First-principles data

## process H2O + W(O)2(OH)(NHW(O)2(OH)) → W(O)2(OH)(NH2) + W(O)2(OH)2 in the aqueous phase, 1 M undissociated species in pure water, implicit solvent only
DLPNO-CCSD(T)/CBS//B3LYP-D4 plus ωB97M-V/SMD solvation results
remark: checked against only a few measurements
Gibbs energy of reaction at 25 °C: -55.1 kJ/mol

## conversion of HF and ZrF3(NH2) to NH3 and ZrF4 in an aqueous medium, 1 M undissociated species in pure water, implicit solvent only
ωB97M-V/C-PCM//B3LYP-D4 results
remark: checked against only a few measurements
Gibbs energy of reaction at 25 °C: -104.1 kJ/mol

## reaction H2O2 + In(OH)2(NHInF(OH)(H2O))(H2O) → InF(OH)(OOH)(H2O) + In(OH)2(NH2)(H2O) in water, 1 M undissociated species in pure water, implicit solvent only
PBE0-D3(BJ)/SMD//B3LYP-D4 results
remark: checked against only a few measurements
Gibbs energy of reaction at 25 °C: 26.6 kJ/mol

## conversion of HCl and Ti(OH)3(NHTiF3) to TiF3Cl and Ti(OH)3(NH2) in an aqueous medium, 1 M undissociated species in pure water, implicit solvent only
PBE0-D3(BJ)/SMD//B3LYP-D4 results
remark: checked against only a few measurements
Gibbs energy of reaction at 25 °C: -83.8 kJ/mol

## conversion of SiF3(CH2CH3) and H2O to CH3(CH3) and SiF3(OH) in an aqueous medium, 1 M undissociated species in pure water, implicit solvent only
ωB97M-V/SMD//B3LYP-D4 results
remark: checked against only a few measurements
Gibbs energy of reaction at 25 °C: -89.5 kJ/mol
electronic energy of reaction: -77.5 kJ/mol

## conversion of H2O and TiF3(NH2) to NH3 and TiF3(OH) in an aqueous medium, 1 M undissociated species in pure water, implicit solvent only
DLPNO-CCSD(T)/CBS//B3LYP-D4 plus ωB97M-V/SMD solvation results
remark: checked against only a few measurements
Gibbs energy of reaction at 25 °C: -49.8 kJ/mol

## the aqueous reaction SiF3(NHBH2) + H2O → BH2(NH2) + SiF3(OH), undissociated molecules at 1 mol/L in pure water, no explicit solvent
PBE0-D3(BJ)/SMD//B3LYP-D4 results
remark: checked against only a few measurements
Gibbs energy of reaction at 25 °C: -54.1 kJ/mol

## H3PO4 + TiF3(NH2) → NH3 + TiF3(OP(O)(OH)2) in aqueous solution, 1 M undissociated species in pure water, implicit solvent only
LC-ωPBE-D3(BJ)/SMD//B3LYP-D4 results
remark: checked against only a few measurements
Gibbs energy of reaction at 25 °C: -46.3 kJ/mol

## the aqueous reaction SiF3(Si(GeH3)(SiH3)2) + H2O2 → SiF3(OSi(GeH3)(SiH3)2) + H2O, undissociated molecules at 1 mol/L in pure water, no explicit solvent
DLPNO-CCSD(T)/CBS//B3LYP-D4 plus ωB97M-V/SMD solvation results
remark: checked against only a few measurements
Gibbs energy of reaction at 25 °C: -511.3 kJ/mol

## process H2O + SiF3(OAl(OH)2(H2O)) → SiF3(OH) + Al(OH)3(H2O) in the aqueous phase, 1 M undissociated species in pure water, implicit solvent only
LC-ωPBE-D3(BJ)/SMD//B3LYP-D4 results
remark: checked against only a few measurements
Gibbs energy of reaction at 25 °C: 29.3 kJ/mol

## conversion of SiF3(CH2F) and H2O to CH3F and SiF3(OH) in an aqueous medium, 1 M undissociated species in pure water, implicit solvent only
r²SCAN-D4/SMD//B3LYP-D4 results
remark: checked against only a few measurements
Gibbs energy of reaction at 25 °C: -125.6 kJ/mol

## the aqueous reaction S(O)2(OH)(OOH) + GeH(OH)2(GeH3) → H2SO4 + GeH(OH)2(OGeH3), undissociated molecules at 1 mol/L in pure water, no explicit solvent
ωB97M-V/C-PCM//B3LYP-D4 results
remark: checked against only a few measurements
Gibbs energy of reaction at 25 °C: -395.3 kJ/mol

## aqueous reaction between B(NH2)2(NHB(NH2)2) and H2O yielding B(NH2)3 plus B(OH)(NH2)2, 1 M undissociated species in pure water, implicit solvent only
ωB97M-V/C-PCM//B3LYP-D4 results
remark: checked against only a few measurements
Gibbs energy of reaction at 25 °C: -50.6 kJ/mol

## aqueous reaction HOCl + H16OSi10 (SMILES O[SiH]1[SiH]2[SiH2][SiH]3[SiH2][SiH]([SiH2]2)[SiH2][SiH]1[SiH2]3) → HCl + H16O2Si10 (SMILES O[SiH]1O[SiH]2[SiH2][SiH]3[SiH2][SiH]([SiH2]2)[SiH2][SiH]1[SiH2]3), 1 M undissociated species in pure water, implicit solvent only
PBE0-D3(BJ)/SMD//B3LYP-D4 results
remark: checked against only a few measurements
Gibbs energy of reaction at 25 °C: -388.7 kJ/mol

## the aqueous reaction SiF3(SiH3) + HOCl → HCl + SiF3(OSiH3), undissociated molecules at 1 mol/L in pure water, no explicit solvent
ωB97M-V/SMD//B3LYP-D4 results
remark: checked against only a few measurements
Gibbs energy of reaction at 25 °C: -449.0 kJ/mol
electronic energy of reaction: -456.8 kJ/mol

## the aqueous reaction SiHF2(SiH3) + NH2OH → SiF2(ONH2)(SiH3) + H2, undissociated molecules at 1 mol/L in pure water, no explicit solvent
LC-ωPBE-D3(BJ)/SMD//B3LYP-D4 results
remark: checked against only a few measurements
Gibbs energy of reaction at 25 °C: -72.4 kJ/mol

## conversion of HF and SiF3(SiF3) to SiHF3 and SiF4 in an aqueous medium, 1 M undissociated species in pure water, implicit solvent only
DLPNO-CCSD(T)/CBS//B3LYP-D4 plus ωB97M-V/SMD solvation results
remark: checked against only a few measurements; the continuum hydrates HF too weakly
Gibbs energy of reaction at 25 °C: -169.9 kJ/mol

## conversion of HOCl and SiH(OH)(SiH3)2 to HCl and Si(OH)2(SiH3)2 in an aqueous medium, 1 M undissociated species in pure water, implicit solvent only
DLPNO-CCSD(T)/CBS//B3LYP-D4 plus ωB97M-V/SMD solvation results
remark: checked against only a few measurements
Gibbs energy of reaction at 25 °C: -351.2 kJ/mol